Compound & Space group & System & Functional & Result \\
\hline
ordered Hg0.75Zn0.25S0.5Se0.5 & Cmm2 & -2% uniaxial strain along [100] & r2SCAN & longest distance from Zn to its first shell of neighbours 2.475 Å; mean transverse strain 0.675 % \\
NiPdZn10 & Imm2 & +1.5% uniaxial strain along [010] & r2SCAN & longest distance from Zn to its first shell of neighbours 2.791 Å; mean transverse strain -0.514 % \\
CaCs2S4Zn2 & C2/m & +1% uniaxial strain along [010] & HSE06 & longest distance from Zn to its first shell of neighbours 2.445 Å; mean transverse strain -0.230 % \\
Cl3Cs2F2Zn & Amm2 & +0.5% uniaxial strain along [010] & r2SCAN & longest distance from Zn to its first shell of neighbours 2.392 Å \\
Al3Zn3Zr2 & Pmmm & +0.75% biaxial strain in the (100) plane & r2SCAN & longest distance from Zn to its first shell of neighbours 2.898 Å; strain normal to the (100) plane -0.435 % \\
P14SnZn & Pnma & - & HSE06 & longest distance from Zn to its first shell of neighbours 2.497 Å \\
Ca2Sb2Zn & C2/m & +1% biaxial strain in the (010) plane & r2SCAN & longest distance from Zn to its first shell of neighbours 3.129 Å; strain normal to the (010) plane -0.538 % \\
AgCuZn4 & C2/m & -4.5% biaxial strain in the (100) plane & r2SCAN & longest distance from Zn to its first shell of neighbours 3.062 Å; strain normal to the (100) plane 7.438 % \\